Calculated properties

With DD-r2SCAN, we obtain for the complex formed by a Sn atom occupying a Hf lattice site and a H interstitial in monoclinic hafnium(IV) oxide (space group P21/c, no. 14) (net spin 1 μB at charge 0 and 0 μB at charge -1, in a metastable form at charge -1) (remark: one charge is never the lowest (negative U); the host also self-traps holes; such values missed their lab check) a vertical emission energy if radiative (hole capture at charge -1) of 3.34 eV and a vertical photoionization energy (hole release from charge 0) of 5.80 eV. Calculations on an Au atom occupying a Zr lattice site in m-zirconium(IV) oxide (net spin 0 μB at charge +1 and 1 μB at charge 0) with r²SCAN (remark: one charge is never the lowest (negative U); such energies were too low in their lab check) yield a vertical emission energy if radiative (electron capture at charge +1) of 0.69 eV. With HSE06, we obtain for Os on In's site in zinc-blende InP (space group F-43m) (net spin 0 μB at charge +1 and 1 μB at charge 0) (remark: such energies were too low in their lab check) a vertical emission energy if radiative (electron capture at charge +1) of 0.17 eV, a vertical photoionization energy (electron release from charge 0) of 0.52 eV, a vertical emission energy if radiative (hole capture at charge 0) of 0.83 eV and a vertical photoionization energy (hole release from charge +1) of 1.18 eV. Calculations on the complex formed by an Y atom occupying a Zr lattice site and a missing O atom in ordered Hf0.5Zr0.5O2 (space group Pc, no. 7) (on the O site with 1 Hf + 2 Zr neighbours at a mean 2.11 Å, net spin 0 μB at charge +1 and 1 μB at charge 0) with r²SCAN (remark: the host also self-traps holes; such energies were too low in their lab check) yield a vertical emission energy if radiative (hole capture at charge 0) of 1.97 eV and a vertical photoionization energy (hole release from charge +1) of 4.17 eV. With DD-r2SCAN, we obtain for the complex formed by a F atom occupying a N lattice site and a Ge atom occupying a Ga lattice site in wurtzite gallium mononitride (space group P63mc, no. 186) (net spin 1 μB at charge +2 and 0 μB at charge +1) (remark: one charge is never the lowest (negative U); the pair isn't bound at some charges; such values missed their lab check) a vertical emission energy if radiative (electron capture at charge +2) of 0.96 eV, a vertical photoionization energy (electron release from charge +1) of 3.01 eV, a vertical emission energy if radiative (hole capture at charge +1) of 0.68 eV and a vertical photoionization energy (hole release from charge +2) of 2.73 eV. Calculations on Ti on Mo's site in 2H-MoS2 (space group P63/mmc) (net spin 0 μB at charge 0 and 1 μB at charge -1) with HISS (remark: such values missed their lab check) yield a vertical emission energy if radiative (electron capture at charge 0) of 1.21 eV, a vertical photoionization energy (electron release from charge -1) of 1.26 eV, a vertical emission energy if radiative (hole capture at charge -1) of 0.07 eV and a vertical photoionization energy (hole release from charge 0) of 0.11 eV. With HISS, we obtain for the complex formed by a Cl atom occupying a C lattice site and a H interstitial in 4H-carborundum (on the hexagonal site of C, net spin 1 μB at charge +1 and 0 μB at charge 0, in a metastable form at charge +1) (remark: such values missed their lab check) a vertical emission energy if radiative (electron capture at charge +1) of 0.31 eV, a vertical photoionization energy (electron release from charge 0) of 1.31 eV, a vertical emission energy if radiative (hole capture at charge 0) of 2.38 eV and a vertical photoionization energy (hole release from charge +1) of 3.37 eV. With HSE06, we obtain for the complex formed by a Zn atom occupying an In lattice site and a H interstitial in bixbyite diindium trioxide (space group Ia-3, no. 206) (on the In site with 6 O neighbours at a mean 2.19 Å, net spin 1 μB at charge +1 and 0 μB at charge 0, in a metastable form at charge 0) (remark: such energies were too low in their lab check) a vertical emission energy if radiative (electron capture at charge +1) of 0.92 eV. With HISS, we obtain for a Cu atom occupying an Y lattice site in C-type yttrium sesquioxide (on the Y site with 6 O neighbours at a mean 2.28 Å, net spin 1 μB at charge +1 and 2 μB at charge 0, in a metastable form at charge 0) (remark: such values missed their lab check) a vertical emission energy if radiative (electron capture at charge +1) of 3.65 eV and a vertical photoionization energy (electron release from charge 0) of 6.33 eV. Calculations on the complex formed by a Sn atom occupying a Si lattice site and a missing Si atom in quartz (silicon(IV) oxide) (space group P3221, no. 154) (net spin 1 μB at charge -1 and 0 μB at charge -2, in a metastable form at charge -2) with r²SCAN (remark: the same atoms are lower as another defect; it has rearranged away from the named sites; such energies were too low in their lab check) yield a vertical emission energy if radiative (electron capture at charge -1) of 1.80 eV, a vertical photoionization energy (electron release from charge -2) of 4.86 eV, a vertical emission energy if radiative (hole capture at charge -2) of 1.75 eV and a vertical photoionization energy (hole release from charge -1) of 4.81 eV. Calculations on a missing P atom in cubic gallium monophosphide (net spin 1 μB at charge 0 and 0 μB at charge -1) with HISS (remark: one charge is never the lowest (negative U); such values missed their lab check) yield a vertical emission energy if radiative (electron capture at charge 0) of 0.31 eV, a vertical photoionization energy (electron release from charge -1) of 1.85 eV, a vertical emission energy if radiative (hole capture at charge -1) of 0.69 eV and a vertical photoionization energy (hole release from charge 0) of 2.23 eV. Calculations on a germanium divacancy in zinc blende Si0.5Ge0.5 (an ordered alloy, net spin 0 μB at charge 0 and 1 μB at charge -1) with HISS (remark: the same atoms are lower as another defect; the spin is unsure; may be a broken-symmetry spin state; such values missed their lab check) yield a vertical emission energy if radiative (electron capture at charge 0) of 0.43 eV, a vertical photoionization energy (electron release from charge -1) of 0.94 eV, a vertical emission energy if radiative (hole capture at charge -1) of 0.41 eV and a vertical photoionization energy (hole release from charge 0) of 0.92 eV. Calculations on a vanadium atom occupying a Sn lattice site in rutile tin(IV) oxide (net spin 0 μB at charge +1 and 1 μB at charge 0) with HSE06 (remark: such energies were too low in their lab check) yield a vertical emission energy if radiative (electron capture at charge +1) of 0.62 eV, a vertical photoionization energy (electron release from charge 0) of 2.61 eV, a vertical emission energy if radiative (hole capture at charge 0) of 0.25 eV and a vertical photoionization energy (hole release from charge +1) of 2.25 eV. Calculations on Hf on Ga's site next to a vacancy of O in beta-Ga2O3 (space group C2/m) (on the Ga site with 6 O neighbours at a mean 2.00 Å and the O site with 4 Ga neighbours at a mean 2.01 Å, net spin 1 μB at charge +2 and 0 μB at charge +1, in a metastable form at charge +2 and +1) with DD-r2SCAN (remark: one charge is never the lowest (negative U); the pair isn't bound at some charges; the host also self-traps holes; such values missed their lab check) yield a vertical emission energy if radiative (hole capture at charge +1) of 1.78 eV and a vertical photoionization energy (hole release from charge +2) of 4.38 eV. Calculations on the complex formed by a Ca atom occupying an Al lattice site and a missing Al atom in wurtzite aluminium nitride (net spin 1 μB at charge +1 and 0 μB at charge 0) with r²SCAN (remark: the same atoms are lower as another defect; such energies were too low in their lab check) yield a vertical emission energy if radiative (electron capture at charge +1) of 3.41 eV, a vertical photoionization energy (electron release from charge 0) of 4.52 eV, a vertical emission energy if radiative (hole capture at charge 0) of 0.38 eV and a vertical photoionization energy (hole release from charge +1) of 1.50 eV. Calculations on a vanadium atom occupying a La lattice site in hexagonal lanthanum sesquioxide (space group P-3m1, no. 164) (net spin 2 μB at charge 0 and 3 μB at charge -1) with HISS (remark: the host also self-traps holes; such values missed their lab check) yield a vertical emission energy if radiative (hole capture at charge -1) of 2.25 eV.